DFT results

PET-OMAD-S (machine-learned potential) run on Ti2Mo2CN [I-4m2] (remark: without LO-TO splitting) finished: highest zone-center phonon = 761 cm⁻¹
DFT (PBEsol) run on InGa2AlO6 [Cm], neutral Vac_Ga (6-fold site), 30-atom cell, μi = μi(pure element) finished: formation energy = 9.10 eV
PET-OMat-S (machine-learned potential) run on NiTeSe [P3m1], neutral Vac_Se, 27-atom cell, μi = μi(pure element) finished: formation energy = 0.96 eV
r2SCAN meta-GGA run on GeSiCSn [Pm] finished: lattice constant a = 6.510 Å, lattice constant b = 3.691 Å, lattice constant c = 9.141 Å